First-principles data

Within RPBE, a Co self-adatom on Co(0001) in the presence of 0.25 ML I (remark: the added element's arrangement is assumed) is found to have a d_TS(ad–Co), shortest, lowest-barrier hop of 2.21 Å, a perpendicular height at the transition state for the most favourable hop, referenced to the clean surface's highest atom of -0.27 Å, a net atomic charge from Bader analysis at the saddle of the easiest hop of 0.42 e and a magnitude of the Hirshfeld atomic spin population N↑ − N↓ of the adatom at the easiest hop's saddle point of 1.84 μB.